DFT results

MgBe2Se3 (Cc)
functional: r²SCAN+rVV10
net magnetization: 0.00 μ_B/atom